Rb3Ag4Br9 (R-3m); r2SCAN+rVV10; absorption of a small sphere in water (400 to 700 nm) 3.7 μm²/μm³; absorption of a small sphere in water (700 to 1350 nm) 26 μm²/μm³
Ga3Ti2 (Fdd2, orthorhombic); r2SCAN; absorption of a small sphere in water (400 to 700 nm) 14 μm²/μm³; absorption of a small sphere in water (700 to 1350 nm) 4.7 μm²/μm³
B4BaRu4 (P42/n, tetragonal); r2SCAN; absorption of a small sphere in water (400 to 700 nm) 12 μm²/μm³; absorption of a small sphere in water (700 to 1350 nm) 4.7 μm²/μm³
LaP2Pd2Sr (P63/mmc, hexagonal); r2SCAN; absorption of a small sphere in water (400 to 700 nm) 18 μm²/μm³; absorption of a small sphere in water (700 to 1350 nm) 8.5 μm²/μm³
Na2Po5 (C2/m, monoclinic); r2SCAN+rVV10; absorption of a small sphere in water (400 to 700 nm) 20 μm²/μm³; absorption of a small sphere in water (700 to 1350 nm) 2.8 μm²/μm³
C2NTa4 (R-3m, rhombohedral); r2SCAN; absorption of a small sphere in water (400 to 700 nm) 14 μm²/μm³; absorption of a small sphere in water (700 to 1350 nm) 5.8 μm²/μm³
Pt3P2 (C2/c); r2SCAN; absorption of a small sphere in water (400 to 700 nm) 13 μm²/μm³; absorption of a small sphere in water (700 to 1350 nm) 4.4 μm²/μm³
SrZn2Al4 (Cmmm); r2SCAN; absorption of a small sphere in water (400 to 700 nm) 9.0 μm²/μm³; absorption of a small sphere in water (700 to 1350 nm) 2.9 μm²/μm³
ZrTa2Nb (P4/mmm); r2SCAN; absorption of a small sphere in water (400 to 700 nm) 16 μm²/μm³; absorption of a small sphere in water (700 to 1350 nm) 3.9 μm²/μm³
YRuIn (P-62m); r2SCAN; absorption of a small sphere in water (400 to 700 nm) 18 μm²/μm³; absorption of a small sphere in water (700 to 1350 nm) 4.2 μm²/μm³
CuGa5 (P21/m, monoclinic); r2SCAN; absorption of a small sphere in water (400 to 700 nm) 7.2 μm²/μm³; absorption of a small sphere in water (700 to 1350 nm) 2.6 μm²/μm³
CuS4Y5 (C2/m, monoclinic); r2SCAN; absorption of a small sphere in water (400 to 700 nm) 37 μm²/μm³; absorption of a small sphere in water (700 to 1350 nm) 7.6 μm²/μm³
Ir2SrY2 (I4/mmm, tetragonal); r2SCAN; absorption of a small sphere in water (400 to 700 nm) 15 μm²/μm³; absorption of a small sphere in water (700 to 1350 nm) 6.4 μm²/μm³
CaGe2IrPt (P4/nmm, tetragonal); r2SCAN; absorption of a small sphere in water (400 to 700 nm) 22 μm²/μm³; absorption of a small sphere in water (700 to 1350 nm) 5.4 μm²/μm³
Ti2GaB2 (Cmmm); r2SCAN; absorption of a small sphere in water (400 to 700 nm) 13 μm²/μm³; absorption of a small sphere in water (700 to 1350 nm) 5.3 μm²/μm³
GeMoNi (Pnma, orthorhombic); r2SCAN; absorption of a small sphere in water (400 to 700 nm) 12 μm²/μm³; absorption of a small sphere in water (700 to 1350 nm) 4.4 μm²/μm³
Zr5P2Se4 (R-3m); r2SCAN+rVV10; absorption of a small sphere in water (400 to 700 nm) 19 μm²/μm³; absorption of a small sphere in water (700 to 1350 nm) 4.7 μm²/μm³
BaAu2Al2 (C2/c); r2SCAN; absorption of a small sphere in water (400 to 700 nm) 23 μm²/μm³; absorption of a small sphere in water (700 to 1350 nm) 6.3 μm²/μm³
Pt15AgZn4 (P4/mmm); r2SCAN; absorption of a small sphere in water (400 to 700 nm) 15 μm²/μm³; absorption of a small sphere in water (700 to 1350 nm) 3.2 μm²/μm³
Ca2Ge4Ni3Pd (P-4m2, tetragonal); r2SCAN; absorption of a small sphere in water (400 to 700 nm) 29 μm²/μm³; absorption of a small sphere in water (700 to 1350 nm) 4.6 μm²/μm³
BaCu2LiP2 (P-3m1, trigonal); r2SCAN; absorption of a small sphere in water (400 to 700 nm) 14 μm²/μm³; absorption of a small sphere in water (700 to 1350 nm) 14 μm²/μm³
AgBiSn2Te4 (P2/m); r2SCAN+rVV10; absorption of a small sphere in water (400 to 700 nm) 10 μm²/μm³; absorption of a small sphere in water (700 to 1350 nm) 2.7 μm²/μm³
LaNiP2Sc (P63mc, hexagonal); r2SCAN; absorption of a small sphere in water (400 to 700 nm) 14 μm²/μm³; absorption of a small sphere in water (700 to 1350 nm) 3.5 μm²/μm³
Mo3Ta (P4/nmm, tetragonal); r2SCAN; absorption of a small sphere in water (400 to 700 nm) 9.9 μm²/μm³; absorption of a small sphere in water (700 to 1350 nm) 3.8 μm²/μm³
Zr5AlSb3 (P63/mcm); r2SCAN; absorption of a small sphere in water (400 to 700 nm) 16 μm²/μm³; absorption of a small sphere in water (700 to 1350 nm) 4.6 μm²/μm³
Al3Ca2Ge (Pmm2, orthorhombic); r2SCAN; absorption of a small sphere in water (400 to 700 nm) 13 μm²/μm³; absorption of a small sphere in water (700 to 1350 nm) 7.5 μm²/μm³
MoPdAu (I4mm); r2SCAN; absorption of a small sphere in water (400 to 700 nm) 14 μm²/μm³; absorption of a small sphere in water (700 to 1350 nm) 3.3 μm²/μm³
Ti3GeO (Cmcm); r2SCAN; absorption of a small sphere in water (400 to 700 nm) 16 μm²/μm³; absorption of a small sphere in water (700 to 1350 nm) 5.0 μm²/μm³
Sr2AgZn4Al3 (P-4m2); r2SCAN; absorption of a small sphere in water (400 to 700 nm) 21 μm²/μm³; absorption of a small sphere in water (700 to 1350 nm) 5.0 μm²/μm³
CaGaLa (P63/mmc, hexagonal); r2SCAN; absorption of a small sphere in water (400 to 700 nm) 18 μm²/μm³; absorption of a small sphere in water (700 to 1350 nm) 4.2 μm²/μm³
Rh8GeSb2 (Immm); r2SCAN; absorption of a small sphere in water (400 to 700 nm) 11 μm²/μm³; absorption of a small sphere in water (700 to 1350 nm) 2.4 μm²/μm³
Al3Pt4ScSr2 (P-4m2, tetragonal); r2SCAN; absorption of a small sphere in water (400 to 700 nm) 26 μm²/μm³; absorption of a small sphere in water (700 to 1350 nm) 6.3 μm²/μm³